NaTeI4 [I-4m2, #119] / r²SCAN+rVV10 / shortest Te–I bond length 2.94 Å / shortest Na–I bond length 3.09 Å